{"formula": "AlInN₂", "sg": "P4/mmm", "xc": "PET-OMat-S (machine-learned potential)", "bulk modulus B_0 [GPa]": 187}
{"formula": "MnNi₂Pt", "sg": "Pmm2", "case": "(001) in-plane biaxial strain of -1%", "xc": "SevenNet-0 (machine-learned potential)", "cell volume per atom [Å^3/atom]": 12.4}
{"formula": "YIn2Al2N5", "sg": "Cm", "xc": "rev-vdW-DF2", "electron effective mass m* [m_0]": 0.22}
{"formula": "Al₂Ba₃O₈Ti", "sg": "Cm", "xc": "PBE+U", "remark": "doubtful", "directional harmonic mean hole mass ⟨1/m_h*⟩⁻¹ [m_0]": 3.099}
{"formula": "Ge₅Si", "sg": "Imm2", "case": "+1% biaxial strain parallel to (001), zero out-of-plane strain", "xc": "GFN1-xTB (tight binding)", "remark": "doubtful: the gap is so narrow that the bands may be inverted", "electron effective mass m* [m_0]": 0.32}
{"formula": "CoHf₃Ni₂P₃", "sg": "Amm2", "xc": "PET-OMat-S (machine-learned potential)", "cell volume per atom [Å^3/atom]": 13.9}
{"formula": "AsIrNi", "sg": "P4/nmm", "xc": "PET-OMat-S (machine-learned potential)", "cell volume per atom [Å^3/atom]": 13.6}
{"formula": "Sb₆Se₂Te₇", "sg": "C2/m", "xc": "HSE06", "theoretical min. direct gap [eV]": 0.441}
{"formula": "SSeW", "sg": "P6̄m2", "case": "(0001) in-plane biaxial strain of +2%", "xc": "LDA", "electron effective mass m* [m_0]": 0.41}
{"formula": "Ge₃NiRu₅Si₃", "sg": "Imm2", "case": "+2.4% uniaxial deformation along [010]", "xc": "r²SCAN", "cell volume per atom [Å^3/atom]": 13.0}
{"formula": "B2 caesium bromide", "case": "at a pressure of 3 GPa", "xc": "r²SCAN", "cell parameter a [angstrom]": 4.134, "theoretical density [g/cm³]": 5.002, "mean NN distance [angstrom]": 3.580, "shortest center-to-vertex distance in the Cs coordination polyhedron [angstrom]": 3.580, "longest Cs–X distance (X = first-shell neighbor) [angstrom]": 3.580, "relative volume change [%]": -12.69, "experiment": "CsBr (CsCl type (B2), Pm-3m) at ambient pressure: a = 4.29 Å (298 K); CsBr (CsCl type, Pm-3m) at ambient pressure: density 4.438 g/cm³"}
{"formula": "O₆PbSrTi₂", "sg": "Fm3̄m", "xc": "LDA", "bulk modulus B_0 [GPa]": 203}